Ta3Nb4N7 [I4/mmm, No. 139]; PET-OMAD-S (machine-learned potential); B0 308 GPa
In5GaAs2Sb4 [Pm], neutral In vacancy (site 2 of 5), 24-atom cell, from the pure elements; BEEF-vdW (remark: doubtful: it includes the strain energy of another functional's geometry); defect formation enthalpy ΔHf -0.12 eV
AgP3O8(110) surface [C2/m, No. 12], 4.1 Å film; mBEEF (remark: doubtful: it includes the strain energy of another functional's geometry); surface energy 0.33 J m-2
Rh3Zn2Sb [P-3m1, No. 164]; DFT-PBEsol; B0 193 GPa